Simulation summary

| Crystal | Symmetry | System | Theory | Remark | Result |
|---|---|---|---|---|---|
| LuPtAl | Pnma | r²SCAN geometry, b < a < c setting | LAK + Boltzmann transport with a constant mean free path | the same calculation in r2SCAN missed its lab check; the mean Hall coefficient's sign depends on the scattering that is assumed | ordinary weak-field Hall coefficient at 295 K (negative if electron-like) (field along a) -1.19 ×10⁻¹⁰ m³/C; ordinary weak-field Hall coefficient at 295 K (negative if electron-like) (field along b) -1.20 ×10⁻¹⁰ m³/C; ordinary weak-field Hall coefficient at 295 K (negative if electron-like) (field along c) 1.99 ×10⁻¹⁰ m³/C; ordinary weak-field Hall coefficient at 295 K (negative if electron-like) (averaged over directions) -0.132 ×10⁻¹⁰ m³/C |
| MoSi2 | I4/mmm | Na migration by the interstitial mechanism | r²SCAN | - | magnetic moment of Na (at the transition state) 0.0 μB; relaxation volume (at the transition state) 30.0 Å³; shortest Na-Si distance (at the transition state) 2.31 Å; shortest Na-Mo distance (at the transition state) 2.48 Å |